Crystal	Symmetry	Case	Theory	Remark	Result	observed
orthorhombic Sn₂SSe	Pmn2₁, no. 31	Cl-for-S substitution, 1 in every 8 substituted	r2SCAN+SOC	doubtful: it includes the strain energy of another functional's geometry	energy of substitution 0.27 eV	-
CdZn2S3	P3m1	As substituting for S (next to 1 Cd and 3 Zn), 8.33% As	PBE	doubtful: the moment doesn't fit the electron count, so bands are partly filled on this k-mesh	total spin magnetic moment of the cell 0.556 μB; largest local spin magnetic moment μ_spin 0.134 μB	-
hexagonal Hf₅Ga₃	P6₃/mcm, no. 193	neutral Ga interstitial, Ga-rich limit, 32-atom supercell	MS2	doubtful: it includes the strain energy of another functional's geometry	defect formation energy 0.05 eV	-
monoclinic Mg₂CdHg₃S₆	Cm, no. 8	-	PET-OMAD-S (machine-learned potential)	-	mean atomic volume 24.2 Å³ per atom	-
monoclinic Ti₂Cr₆CN₃	C2, no. 5	-	MACE-MPA-0 (machine-learned potential)	-	isotropic aggregate VS 3.425 km/s; θD from elastic constants 525.2 K	-
rhombohedral RuCo₂Ni₂	R3̄m, no. 166	-	MACE-MPA-0 (machine-learned potential)	-	formation enthalpy 0.12 eV atom⁻¹	-
triclinic Zr₂Sn₂S₃Se₅	P1, no. 1	neutral Sn vacancy (next to 1 S and 5 Se), 24 atoms per supercell, pure elements as reference	PBE+D3(BJ)	-	defect formation energy 3.73 eV	-
Hf2N2S	P63/mmc	Si substituting for N, 1 in 12	PBE	-	total spin magnetic moment of the cell 0.938 μB; largest local spin magnetic moment μ_spin 0.149 μB	-
cubic Ta₃Ti	Fm3̄m, no. 225	(1 1 0)-oriented surface, 7.0 Å thick	r2SCAN	doubtful	mean density of states in a window of roughly ±0.2 eV centred on EF 1.499 states/eV per atom	-
orthorhombic HfZrO₄	Pmmn, no. 59	(1 0 0)-oriented surface, 7.2 Å thick	rev-vdW-DF2	-	calculated direct band gap 3.594 eV	-
cubic PbBi	Fm3̄m, no. 225	(0 0 1)-oriented surface, 12.8 Å thick	PBEsol	-	specific surface energy 0.26 J/m²	-
tetragonal Ag₂ZnSiSe₄	I4̄, no. 82	(1 0 0)-oriented surface, 12.0 Å thick	optB88-vdW	-	E_vac − E_CBM 4.64 eV	-
monoclinic Rb₂CaHfSe₄	C2/m, no. 12	-	LDA	doubtful: it includes the strain energy of another functional's geometry	formation enthalpy -1.65 eV atom⁻¹	-
hexagonal TaNb₄VN₆	P6̄, no. 174	-	r2SCAN	-	formation enthalpy -1.33 eV atom⁻¹	-
monoclinic In₃Se₂S	Cm, no. 8	two-dimensional crystal, 2 ML	PBE+D3(BJ)	-	cleaving energy 0.31 J/m²	-
monoclinic GeSi₁₅	Cm, no. 8	neutral Si vacancy (site 14 of 15), Si-rich limit, 48-atom supercell	PBE	doubtful: it includes the strain energy of another functional's geometry	defect formation energy 2.55 eV	-
hexagonal TaMo₂SnS₈	P6̄m2, no. 187	-	PBE	doubtful: it includes the strain energy of another functional's geometry	formation enthalpy -0.66 eV atom⁻¹	-
rhombohedral Mg₂GeSiO₆	R3, no. 146	neutral antisite Mg on the Ge sublattice, 40 atoms per supercell, pure elements as reference	revPBE	doubtful: it includes the strain energy of another functional's geometry	defect formation energy 2.11 eV	-
KCaCO3F	P-6m2	(11-20) surface, 5.2 Å film	PBE	-	ionization potential (IP) 5.59 eV	-
tetragonal HfZrGe₂S₂	P4mm, no. 99	neutral antisite S on the Ge sublattice, 24 atoms per supercell, pure elements as reference	PBEsol	doubtful: it includes the strain energy of another functional's geometry	defect formation energy 0.22 eV	-
orthorhombic CuSi₂N₃	Cmc2₁, no. 36	-	r2SCAN	-	calculated direct band gap 3.091 eV	-
alpha-Ge	-	-	MACE-MPA-0 (machine-learned potential)	-	longitudinal sound speed in the polycrystalline material 5.041 km/s; isotropic aggregate VS 2.884 km/s; θD from elastic constants 333.6 K	longitudinal speed of sound = 5.32 km/s, transverse speed of sound = 3.18 km/s (298 K, quasi-isotropic), Debye temperature = 370 K (diamond structure, approximate value)
Sn2Si3Ge	Cm	-	PBE	-	average distance between Si and its 4 nearest neighbours 2.486 Å; average distance between Ge and its 4 nearest neighbours 2.536 Å	-
tetragonal Zr₃Ag	P4/mmm, no. 123	Sc-for-Zr substitution (site 1 of 2), biaxial ε∥ = -1% on (001), 8.33% Sc	PBEsol	-	mean density of states in a window of roughly ±0.4 eV centred on EF 1.250 states/eV per atom	-